ordered Ni2Ge0.25Si0.75 (Pm), neutral missing silicon atom (site 3 of 3), 24-atom cell | GGA-PBE (remark: doubtful: the average over energy may be far from the value at the Fermi level itself, and can even change the other way) | density of states within about 0.4 eV of the Fermi energy 0.503 states/eV per atom
NbTiC2 (R-3m), tungsten substituting for titanium, 1 in 7 | r2SCAN meta-GGA | density of states within about 0.4 eV of the Fermi energy 0.317 states/eV per atom
ThB6 (Pm-3m), neutral interstitial hydrogen, 28-atom cell | r2SCAN meta-GGA | density of states within about 0.4 eV of the Fermi energy 0.208 states/eV per atom
Ge3C (Cm), antimony substituting for germanium (site 1 of 12), 1 in 36 | r2SCAN meta-GGA | density of states within about 0.4 eV of the Fermi energy 0.122 states/eV per atom
half-Heusler BiCuMg, tellurium substituting for bismuth, 1 in 8 | rSCAN | density of states within about 0.4 eV of the Fermi energy 0.183 states/eV per atom
NbZr2Sr3O9 (P-3m1) | r2SCAN meta-GGA (remark: doubtful) | density of states within about 0.4 eV of the Fermi energy 0.199 states/eV per atom
Sn5CdO6 (Pmm2), antimony substituting for tin (site 2 of 3), 1 in 10 | PBE+D3 | density of states within about 0.4 eV of the Fermi energy 0.142 states/eV per atom
cubic GaMo4S8, tungsten substituting for molybdenum, 1 in 8 | GGA-PBE (remark: doubtful) | density of states within about 0.4 eV of the Fermi energy 0.366 states/eV per atom | spin polarization near the Fermi level -22.84 %
MoNbN2 (Pmm2), carbon substituting for nitrogen (next to 2 Mo and 4 Nb), 25% C | r2SCAN meta-GGA | density of states within about 0.4 eV of the Fermi energy 0.233 states/eV per atom
Pb2PF (R-3m), sulfur substituting for phosphorus, 12.5% S | GGA-PBEsol (remark: doubtful) | density of states within about 0.4 eV of the Fermi energy 0.141 states/eV per atom
Mg2AsH (P4/mmm), tellurium substituting for arsenic, 1 in 8 | PBE+D4 | density of states within about 0.4 eV of the Fermi energy 0.064 states/eV per atom
VTiZrN3 (P3m1) | DFT-LDA | density of states within about 0.4 eV of the Fermi energy 0.517 states/eV per atom
hcp Ag, indium substitutional, 6.25% In | r²SCAN+D3(BJ) | density of states within about 0.4 eV of the Fermi energy 0.249 states/eV per atom
Mo3NbV2S12, sheet | GGA-PBE (remark: doubtful) | density of states within about 0.4 eV of the Fermi energy 0.477 states/eV per atom
B2 AlRu (Pm-3m), silicon substituting for aluminum, 1 in 16 | rev-vdW-DF2 | density of states within about 0.4 eV of the Fermi energy 0.696 states/eV per atom
AuCu3-type In3Y (Pm-3m), neutral missing yttrium atom, 32-atom cell | WC | density of states within about 0.4 eV of the Fermi energy 0.468 states/eV per atom
Hf2SSe2Te (P3m1), phosphorus substituting for tellurium, 1 in 4 | r²SCAN+D3(BJ) (remark: doubtful) | density of states within about 0.4 eV of the Fermi energy 0.127 states/eV per atom
ZrHf5N6 (P2/m), carbon substituting for nitrogen (site 1 of 4), 16.7% C | GGA-PBEsol | density of states within about 0.4 eV of the Fermi energy 0.273 states/eV per atom
Sn4Ge7Si (P3m1), neutral antisite tin on the germanium sublattice (site 1 of 7), 36-atom cell | GGA-PBEsol | density of states within about 0.4 eV of the Fermi energy 0.163 states/eV per atom
C54-TiSi2 | rev-vdW-DF2 | density of states within about 0.4 eV of the Fermi energy 0.362 states/eV per atom
WNbS4 (Pmma), neutral antisite tungsten on the niobium sublattice, 24-atom cell | rev-vdW-DF2 (remark: doubtful) | density of states within about 0.4 eV of the Fermi energy 0.339 states/eV per atom
alpha-Ti, neutral monovacancy, 36-atom cell | r2SCAN meta-GGA | density of states within about 0.4 eV of the Fermi energy 1.102 states/eV per atom
Zr2AlC MAX phase (P63/mmc), Cl substituting for C, 1 in 8 | GGA-PBEsol | density of states within about 0.4 eV of the Fermi energy 0.414 states/eV per atom
TaWS4 (P-6m2), Sb substituting for S (next to 3 W), 25% Sb | r2SCAN meta-GGA | density of states within about 0.4 eV of the Fermi energy 0.626 states/eV per atom